First-principles data

With r²SCAN, we obtain for S substituting for O (site 3 of 3) in Y2V2O7 (C2/m) (1 in 21) an a-axis lattice constant of 6.812 Å, a b lattice parameter of 9.479 Å, a c-axis lattice parameter of 5.135 Å, an average distance from the impurity site to its closest neighbour of 2.216 Å and a relative change in volume per atom of 2.629 %.

With GGA-PBEsol, we obtain for a neutral vacant Ag site (next to 6 Al and 3 Zr) in ZrAgAl (P31m) (27-atom supercell, referenced to the pure elements) an energy of formation of 1.15 eV.

With HSE, we obtain for a substitutional Au impurity at the Al site in Pd2Al (Pnma) (1 out of 8) a near-Fermi-level density of states (DOS, window half-width ≈ 0.4 eV) of 0.293 states/eV per atom.

With HSE, we obtain for InGa3ScAlN6 (R3) a calculated band gap of 3.00 eV.

Calculations on Sc2PtSn (P21/m) with r²SCAN (remark: doubtful: the average over energy may be far from the value at the Fermi level itself, and can even change the other way) yield a near-Fermi-level density of states (DOS, window half-width ≈ 0.4 eV) of 0.361 states/eV per atom.

With GGA-PBEsol, we obtain for a neutral Rh vacancy (next to 10 Rh and 2 V) in VRh7 (Fm-3m) (32-atom cell) a near-Fermi-level density of states (DOS, window half-width ≈ 0.4 eV) of 1.123 states/eV per atom.

With r²SCAN, we obtain for the (100) surface of Zr2CSi (Pmn21) (9.6 Å film) a vacuum work function of 3.33 eV.

With PET-OMAD-S+D3(BJ) (machine-learned potential), we obtain for MgLi2SiSTe3 (Cm) a bulk modulus of 36 GPa.

With HSE, we obtain for the BaSnNb2O8 (100) surface (C2/m) (4.5 Å thick) a calculated direct band gap of 3.321 eV.

Calculations on a substitutional Cd impurity at the In site (site 1 of 2) in In2AlAs3 (P63mc) (1 out of 16) with HSEsol yield a calculated ε(lowest unoccupied) − ε(highest occupied) of 0.000 eV.

Calculations on Cs2RbAg3As2 (R-3m) with HSE yield a C44 of 6.53 GPa, a mixing enthalpy with respect to R-3m Cs3Ag3As2 and R-3m Rb3Ag3As2 of 19.52 meV atom⁻¹, a Poisson's ratio (Hill) of 0.374, a longitudinal sound speed in the polycrystalline material of 2.292 km/s, an aggregate shear-wave velocity V_S of 1.029 km/s and a Debye temperature from elastic constants of 107.1 K.

With HSE, we obtain for neutral Ti on the Ca site in Ca2TiO4 (Fddd) (28-atom supercell, referenced to the pure elements) an energy of formation of 2.16 eV.

Calculations on a neutral N interstitial in VCr2AlB4 (Pmmm) (32-atom supercell, referenced to the pure elements) with LDA (remark: doubtful: it includes the strain energy of another functional's geometry) yield an energy of formation of -0.74 eV.

With r²SCAN, we obtain for a sheet of NbWSnS6 an a-axis lattice constant of 3.368 Å, a b lattice parameter of 17.75 Å and a vertical distance between the top and bottom atoms of 3.188 Å.

Calculations on a substitutional Cd impurity at the Ag site (13-fold site) in Pd2Ag7 (P-62m) (1 out of 21) with SOGGA (remark: doubtful: it includes the strain energy of another functional's geometry) yield a substitution energy of -0.51 eV.

Calculations on the Zr2InAl (100) surface (I-4m2) (8.3 Å thick) with GGA-PBEsol yield a near-Fermi-level density of states (DOS, window half-width ≈ 0.2 eV) of 0.821 states/eV per atom.